DFT results

GGA-PBEsol predicts that Sn₂CuAgNi₄ (#166) (remark: doubtful: it includes the strain energy of another functional's geometry) has a ΔE_f of -0.05 eV per atom.